AgCu4Al3 [P3m1, trigonal] by PBEsol => bulk modulus K 121 GPa
IrGe2 [Fm-3m, cubic] by PBEsol => bulk modulus K 157 GPa
ordered Ge0.125Si0.875C [R3m, rhombohedral] by PET-OMat-S+D3(BJ) (machine-learned potential) => bulk modulus K 216 GPa
BaSr2Zn [I4/mmm, tetragonal] by HSE06 => bulk modulus K 14 GPa
NiIn2 [Fm-3m] by SevenNet-l3i5 (machine-learned potential) => bulk modulus K 77 GPa
AuPd2Zn [I4/mmm] by PET-OMAD-S (machine-learned potential) => bulk modulus K 168 GPa
WMoPt2 [Cmmm] by PBEsol => bulk modulus K 314 GPa
CoNi2Cu [R-3m, rhombohedral] by EAM (force field) => bulk modulus K 161 GPa
HfCo2ZnGe2 [P-3m1, trigonal] by MACE-MPA-0 (machine-learned potential) => bulk modulus K 140 GPa
Y2ScPt6Pd3 [C2/m, monoclinic] by PBEsol => bulk modulus K 187 GPa
In5As3Sb2 [I-4m2] by PET-OMAD-S+D3(BJ) (machine-learned potential) => bulk modulus K 53 GPa
LiVN2 [I-42d] by PBEsol => bulk modulus K 89 GPa